First-principles data

| Crystal | Symmetry | System | Functional | Remark | Result | experimental value |
|---|---|---|---|---|---|---|
| In-doped wurtzite Zn0.67Mg0.33O with In on 8.33% of cation sites and charge-compensating vacancies on 4.17% of cation sites | - | stress-free, Zn26Mg16In4O48 SQS supercell, one configuration | r2SCAN+rVV10 | - | O effective coordination number 3.8; d_mean(O), bond length 1.981 Å | - |
| the gas-phase dissociative ionization e⁻ + HfHCl3 → HfCl3 + H⁺ + 2 e⁻ | - | - | ωB97M-V//ωB97X-D3(BJ) | not checked against measurements | thermochemical onset at 0 K 16.73 eV | - |
| clean W(110) | - | ordered monolayer of the phosphonic acid C12H27O3P (R-PO(OH)2 → RPO3H* + ½ H2, R = dodecyl), molecules packed at 4.72 per nm², 1 to a cell | BEEF-vdW on rev-vdW-DF2 geometries | this kind of calculation missed its lab check; such changes were mostly too negative | ΔWF upon coating -3.01 eV | - |
| the gas-phase dissociation FeBr(CO)2⁺ → Fe(CO)2 + Br⁺ | - | - | ωB97M-V//ωB97X-D3(BJ) | not checked against measurements; the double hybrid and the other functionals disagree | E_diss at 0 K 7.65 eV | - |
| cubic rocksalt (B1) AlN with 33.3% yttrium substitution on the cation sublattice | - | stress-free, Al32Y16N48 SQS supercell, one configuration | HSE06 on r2SCAN+rVV10 geometries | the same calculation in r2SCAN+rVV10 missed its lab check | relative energy with respect to the wurtzite phase 292.3 meV per formula unit | - |
| In4AsP3 | P-43m, cubic | zinc interstitial, chemically ordered alloy, elemental reservoirs (Δμi = 0 for all species) | rev-vdW-DF2 with HSE06 band edges | a lower state may be missing; not checked against measurements | formation energy (EF = Eg/2) 1.20 eV; favoured charge state with the Fermi energy at the middle of the band gap 2 e | - |
| [Zr(NO3)(OH)3(H2O)2] in water | - | distorted octahedral, singlet, ligand bound by 1 O; ligand, in any protonation state: nitrate | ωB97M-V/SMD//B3LYP-D4 with no outer waters | - | Zr-O(ligand) bond order (Wiberg) 0.33; smallest Wiberg bond order among the Zr–OH bonds 0.87; maximum zirconium–hydroxide bond order (Wiberg) 0.93; lowest Wiberg index between zirconium and an aqua ligand 0.29; max Wiberg BO for Zr–aqua bonds 0.30 | - |
| surface reaction SiH4_ads → SiH3_ads + H_ads on Mo(110) with 10.7 × 10¹⁴ cm⁻² of preadsorbed F | - | in-plane cell area 1.12 nm² | rev-vdW-DF2 | this method missed its lab check on clean surfaces' barriers; the layer has a lower arrangement that the search missed; the layer rearranges into a higher form than its reference, and a lower one may exist; the clean surface's value is doubtful; the top lies below the separated reactants or products | change in apparent activation energy relative to the clean surface, both measured from the gas phase 1.08 eV | - |
| NH2OH-induced Hf-O bond rupture in the Hf(OH)3-OHf(OH)3 cluster model of HfO2 in aqueous media with the reagent's O as the donor atom | - | microsolvated by 3 extra waters, 1 mol/L etchant, metal binds the entering ligand first | ωB97M-V/C-PCM//B3LYP-D4 | this method missed its lab check; the metal has fewer neighbors than in many solids, so may react far more easily than its film; the metal may hold too few waters; ωB97M-V's barriers on metals are below measured ones; forms with a further bridge, which can be much lower, were left out | Gibbs free energy of activation ΔG‡ at 25 °C for the greatest climb from the reactants or any previously reached minimum (whether or not on the path) 93.8 kJ/mol; lg(k/s⁻¹) per bond from Eyring theory at 25 °C and c(etchant) = 1 mol/L -3.6 | - |
| Si-terminated PtSi(011) with C at the transition state for inward diffusion | - | axes b < a < c, 1.3 C atoms/nm², between its most stable site up to 2.37 Å deep and that 2.37 to 4.73 Å deep | rev-vdW-DF2 | - | maximum atomic displacement d_max in the host 0.63 Å; host-lattice distortion energy E_dist 2.34 eV | - |
| gas-phase DEA channel Mn(OH)(CO)3 + e⁻ → Mn(OH)(CO)2⁻ + CO | - | - | r2SCAN-D4//ωB97X-D3(BJ) | not checked against measurements; the double hybrid and the other functionals disagree; a ground state's spin is unsure | thermochemical onset at 0 K 0.42 eV | - |
| amorphous SiO2 with 4.1 OH per nm² | - | reaction O-SiH2(NHtBu)* + H2O → O-SiH2(OH)* + tBuNH2 (co-reactant's ligand exchange; following O-H* + SiH2(NHtBu)2 → O-SiH2(NHtBu)* + tBuNH2; the grafted Si is bonded to one O of the surface), 1.45 nm² cell | transition-state theory on HSE06-D3(BJ)//r2SCAN+rVV10 | r2SCAN+rVV10 missed its lab check on barriers; a higher saddle may lie on the way; one patch of a glass that a learned potential made | log10(rate/s⁻¹) per free site from the gas at 1 Torr, 100 °C 4.7; log10(rate/s⁻¹) per free site from the gas at 1 Torr, 200 °C 4.3; log10(rate/s⁻¹) per free site from the gas at 1 Torr, 300 °C 4.1; log10(rate/s⁻¹) per free site from the gas at 1 Torr, 400 °C 3.9; log₁₀ of the first-order rate constant for reaction from the adsorbed state, in s⁻¹, at 100 °C 9.9; log₁₀ of the first-order rate constant for reaction from the adsorbed state, in s⁻¹, at 200 °C 10.5 | - |
| CHOH adsorbed on Ru(0001) precovered with 1.9 (EtCp) per nm² | - | 1.59 nm² cell | RPBE//rev-vdW-DF2 | the same calculation in rev-vdW-DF2 missed its lab check on clean surfaces; an adsorbed state may be short-lived; the clean surface's cell may differ in width | adsorption energy difference from the bare surface (positive if weaker) 0.30 eV | - |
| amorphous In-Zn-O with In:Zn = 1:3 | - | Zn atom (bonded to 4 O at 1.87 to 2.09 Å), no defects, quench #1 | DFT (r2SCAN) | such values missed their lab check; a learned potential made the glass; the sign means little, as η is near 1 | ⁶⁷Zn quadrupole coupling constant (C_Q) 20.9 MHz; quadrupolar asymmetry parameter ηQ 0.98 | - |
| parallel bilayer GaS with AbbA BccB stacking | - | stacking order: bottom → top, anions: uppercase, applied field: D/ε0 out of plane, positive direction: up, geometry: fixed | HSE06 on r2SCAN+rVV10 geometries | not checked against measurements | calculated Eg at -2 V/nm 2.709 eV; calculated Eg at 0 V/nm 2.857 eV; calculated Eg at 2 V/nm 2.709 eV | - |
| initially bare AlN(10-10) after substitution of 2.2 N per nm², each by 3 Cl | - | reaction N(surface) + 3/2 Cl2(g) → 3 Cl(surface) + 1/2 N2(g), surface area of 0.93 nm² per cell | RPBE//r2SCAN+rVV10 | not checked against measurements | ΔEr averaged over coverage from 0 to this value -5.85 eV | - |
| Ti2N | P42/mnm, tetragonal | H bound to the Ti vacancy, H with 3 Ti and 1 N neighbors | DFT (r2SCAN) | rough, from a coarse k-mesh | V_rel -2.7 Å³ | - |
| reaction RhF6(g) + 7 AlI3(g) → RhAl(s) + 6 AlFI2(g) + 9/2 I2(g) | - | - | r2SCAN+rVV10//rev-vdW-DF2 | this method missed its lab check, putting depositions too far uphill | ΔEel for the reaction -8.21 eV; reaction free energy ΔG(T = 200 °C, pi = 1 bar for each gas) -10.01 eV; reaction free energy ΔG(T = 300 °C, pi = 1 bar for each gas) -10.37 eV; reaction free energy ΔG(T = 400 °C, pi = 1 bar for each gas) -10.73 eV | - |
| amorphous In-Ga oxide (In:Ga = 1:2) | - | In atom (neighbours O at 2.11, 2.17 and 2.23 Å; H at 2.11 Å; nearest metal Ga at 3.19 Å; 2.07 Å from the defect) with the most spin in its sphere at an O vacancy holding one H (charge 0; as H on metal; the missing O was bonded to 1 In and 3 Ga; nearest metals Ga at 2.1 Å, In at 2.1 Å, Ga at 2.3 Å, Ga at 2.4 Å and Ga at 3.3 Å) | HSE06 on r2SCAN geometries | a learned potential made the glass; this form is never the stable one in HSE06 | s contribution to the local spin moment in the PAW sphere 0.243 electrons; spin-up minus spin-down p occupancy of the atom's PAW sphere 0.076 electrons; local d spin magnetization in the PAW sphere 0.000 electrons | - |
| Si | - | substitutional thallium atom, net magnetization 1 μB (q = 0), 0 μB (q = -1) | DD-r2SCAN | - | (0/−1) acceptor level above the valence band 0.20 eV; (0/−1) acceptor level below the conduction band 0.94 eV | Si (Fd-3m): defect level above the valence band 246 meV (for Tl, acceptor, optical ionization energy), defect level above the valence band 0.26 eV (for Tl, acceptor, thermal activation energy) |
| pair of neutral K and I atoms in vacuum | - | lowest electronic state found, head-on collision, vs. center-of-mass energy | scalar-relativistic CCSD(T) | not checked against measurements | turning-point distance for a collision energy of 1 eV 2.170 Å; turning-point distance for a collision energy of 3 eV 2.062 Å; turning-point distance for a collision energy of 10 eV 1.830 Å; turning-point distance for a collision energy of 30 eV 1.515 Å; turning-point distance for a collision energy of 100 eV 1.174 Å; turning-point distance for a collision energy of 300 eV 0.871 Å | - |
| TaN | P-62m, hexagonal | hydrogen interstitial migration, without tunneling correction, parallel to [001] (fastest direction), H2 pressure of 1 bar, dilute-solution approximation, ignoring compound precipitation | PBEsol + harmonic transition-state theory on rescaled r2SCAN geometries and vibrations | not checked against measurements | common logarithm of the permeability coefficient in atoms per metre per second at 100 °C -21.8; common logarithm of the permeability coefficient in atoms per metre per second at 400 °C -3.4; common logarithm of the permeability coefficient in atoms per metre per second at 800 °C 5.1 | - |
| amorphous In-Ga-Zn oxide (In:Ga:Zn = 10:1:1) | - | O atom (bonded to 4 In; 3.75 Å from the defect) at an O vacancy (charge 0; the missing O was bonded to 2 In and 1 Ga; nearest metals In at 1.7 Å, In at 1.8 Å, Ga at 2.2 Å, In at 3.6 Å and Zn at 3.8 Å) | DFT (r2SCAN) | not checked against measurements; a learned potential made the glass; it may ionize in a larger cell; with the core hole its sign may differ | initial-state contribution to the O 1s binding energy shift from the average over O atoms in the defect-free film -0.49 eV; O 1s BE shift (initial state only, same atom, defective minus pristine) 0.02 eV | - |
| hydrogen interstitial (H_i) in a-In-Ga-Zn-O with In:Ga:Zn = 5:1:3 | - | N = 168 atoms, sample 5 | HSE06 (relaxed in HSE06) + transition-state theory with r2SCAN prefactors | a learned potential made the glass; the activation energy is too high, to judge by measurements | log10 D (cm²/s) at 100 °C, q = +1 -22.0; log10 D (cm²/s) at 200 °C, q = +1 -17.4; log10 D (cm²/s) at 300 °C, q = +1 -14.3; log10 D (cm²/s) at 400 °C, q = +1 -12.2 | - |
| α-Al2O3 | R-3c | F on O's site next to Mg on Al's site, in its lowest form at each charge | DFT (r2SCAN) | the pair may not be bound; not checked against measurements | lowest principal value of the force dipole tensor at defect charge q = -2, Fermi level at the top of the valence band (positive when it dilates the crystal) 4.3 eV; middle principal elastic dipole moment at charge -2, Fermi level at VBM (sign convention: positive expands the crystal) 24.1 eV; maximum eigenvalue of the elastic dipole tensor Pij for q = -2 and EF = E_VBM (positive = expansive) 27.2 eV | - |
| Ta(CH3CH(CH2)CH3)(CH3)3Cl(ad) → Ta(CH3C(CH2)CH3)(CH3)3Cl(ad) + H(ad) (Al3Ta(110) slab, Al termination) | - | - | harmonic transition-state theory on RPBE//rev-vdW-DF2 | further bonds break past the saddle | log10(k1/s⁻¹), forward step, T = 200 °C 2.1; log10(k1/s⁻¹), forward step, T = 300 °C 4.1; log10(k1/s⁻¹), forward step, T = 400 °C 5.4; log10 of the reverse rate constant in s⁻¹ at 300 °C, per site at unit coverages 9.5 | - |
| monoclinic Hf0.5Zr0.5O2, space group P21/c, doped with aluminum (12.5% of cation sites) and containing 3.12% compensating oxygen vacancies | - | in-plane cell vectors of the polar phase's (001) plane scaled by -2% biaxial strain, own orientation of lowest energy, one special quasi-random Hf14Zr14Al4O62 cell | HSE06 on r2SCAN+rVV10 geometries | not checked against measurements | calculated E_gap (counting any defect levels) 5.38 eV | - |
| aqueous conversion of [Ce(O2)(H2O)6]²⁺ (distorted dodecahedral, singlet, ligand bound by 2 O) to [Ce(O2)(H2O)7]²⁺ (tricapped trigonal prismatic, singlet, ligand bound by 2 O) | - | balanced by liquid water; ligand, in any protonation state: peroxide | LC-ωPBE-D3(BJ)/SMD//B3LYP-D4 with no outer waters | not checked against measurements; a structure keeps a stray imaginary mode | standard Gibbs free energy change at 25 °C 11.2 kJ/mol | - |
| interstitial hydrogen impurity at the (110) twin plane of NiSi (MnP prototype) | - | solute coverage 2.94 atoms/nm² | LAK + Landauer transport | the same calculation in r2SCAN missed its lab check on pure metals' clean boundaries | ΔRA relative to the clean boundary 0.040 fΩ m²; specific resistance (resistance × area) 1.22 fΩ m²; R̄ 42.3 %; ballistic Landauer conductance per unit area 0.3458 ×10¹⁵ S/m² | - |
| ferroelectric orthorhombic (Pca2_1) HfO2(001) sandwiched between short-circuited Si-terminated WSi2(001) electrodes | - | 8 cation planes thick, tetragonal WSi2 strained to fit the film, abrupt single-domain model, polarization counted from cubic fluorite | PBEsol on r2SCAN+rVV10 geometries | the same calculation in HSE06 missed its lab check | conduction-band offset from the electrode Fermi level (P away from the interface) 1.62 eV; electron Schottky barrier height with polarization pointing toward the interface 2.23 eV; depth of the valence-band maximum below the electrode Fermi level (P away from the interface) 2.82 eV; hole Schottky barrier height with polarization pointing toward the interface 2.21 eV | - |
| free-standing (011) slab of polar orthorhombic (Pca21) HfO2 with 8 cation layers | - | polar axis ∥ c, double-sided H2O adsorption at 4 per 37 Å² per face | one-shot HSE06 on r2SCAN+rVV10 orbitals and geometries | not checked against measurements | E(parent bulk) − E(monoclinic P21/c bulk) 71.9 meV per cation | - |
| fourth transition state in the aqueous cleavage of the Si-Ge bond of SiH(GeH3)(OH)-GeH3 (a cluster model of SiGe) by HF2⁻ | - | 3 further explicit waters, etchant at 1 mol/L, associative path; at this point: H transfer | B3LYP-D4/C-PCM | - | Si–Ge(leaving group) distance 7.194 Å; imaginary frequency magnitude 693 cm⁻¹ | - |